formula  symmetry  functional  remark  formation energy [eV per atom]
Zr3STe3Se2  P1  r2SCAN+D3(BJ)  -  -1.36
YMg2Si2  C2/m  PBEsol  -  -0.40
Nb6Al2InC3  Cm  r2SCAN  -  -0.59
orthorhombic RbNbSe3  Cmc21  r2SCAN  -  -1.14
Mn2GaBi3  P-4m2  r2SCAN  -  0.13
orthorhombic TlInF2  Imma  LDA  -  -1.76
cubic Sc4FeRu3  Im-3m  PBEsol  -  -0.38
monoclinic Sr2P2O2S3  C2/m  optB86b-vdW  doubtful: it includes the strain energy of another functional's geometry  -1.67
monoclinic Rb2Ra2O3  C2/m  r2SCAN  -  -1.89
hexagonal YAuGa  P63/mmc  r2SCAN  -  -0.90
InAl4P4Sb  R3m  LDA  -  -0.43
monoclinic ordered LuCuSTe0.5Se0.5  Cm  r2SCAN+SOC  -  -1.35
tetragonal Sc2RuMg2  I4/mmm  PET-OMat-S (machine-learned potential)  -  -0.32
hexagonal PdNi5  P-6m2  PBEsol  -  0.09
hexagonal Rb2NaP  P63/mmc  LDA  -  -0.30
NbTe2Br2  P-1  HSE06+D3(BJ)  -  -0.75
triclinic NaBaAgSnTeS3  P1  SCAN  doubtful: it includes the strain energy of another functional's geometry  -1.06
monoclinic KAuP2  Cm  PBEsol  -  -0.29
Mg2Cd4TeSSe4  C2/m  LDA  -  -0.66
Y2PdAg  P4/mmm  PBEsol  -  -0.60
rhombohedral CaPtBr6  R-3  PET-OMat-S (machine-learned potential)  -  -1.02
WOBr2I2  C2/m  LDA  doubtful: it includes the strain energy of another functional's geometry  -1.14
cubic LaSc3S4  Pm-3m  PBEsol  -  -1.92
LaYMn2Co2P4  C222  HSE06  -  -0.62